1. underdense amorphous InGaZnO₄ of density 5.53 g/cm³, In atom (neighbours O at 2.05, 2.11 and 2.18 Å; nearest metal Zn at 3.30 Å; 2.51 Å from the defect) with the most spin in its sphere at an O vacancy holding one H (charge 0; as H on metal; the missing O was bonded to 3 In and 1 Ga; nearest metals Ga at 1.9 Å, In at 2.3 Å, In at 2.5 Å, In at 2.8 Å and In at 2.9 Å): r2SCAN (remark: not checked against measurements; a learned potential made the glass; this method's Ga and In couplings were 30 to 70% too small in two measured radicals; the isotropic part lacks core polarization; this form is never the stable one in HSE06) A_iso(¹¹⁵In) 5511 MHz, ¹¹⁵In HFCC (smallest-magnitude principal component) 5400 MHz, intermediate-magnitude principal value of the ¹¹⁵In hyperfine tensor 5405 MHz, principal ¹¹⁵In hyperfine coupling constant of greatest magnitude 5728 MHz